Computed values

| formula | symmetry | case | theory | remark | ΔE_sub [eV] |
|---|---|---|---|---|---|
| GeCu₂O₄ | #15 | point defect Cr_{Ge}, 1 in 4 | HSE06 | doubtful: it includes the strain energy of another functional's geometry | -0.10 |
| BaSrPt | F-43m | Cu substituting for Pt, 1 in 8 | GAM | doubtful | 1.96 |
| YCuAl₂ | #12 | point defect Ta_{Y} (20-fold site), 1 in 9 | HSE06 | doubtful: it includes the strain energy of another functional's geometry | 2.92 |
| HfNbWC₃ | #156 | point defect Sc_{Hf}, 1 in 4 | PBEsol | doubtful: the cells may differ in a second way, such as a distortion that only some of them made, so their differences needn't come from the stated change | 0.05 |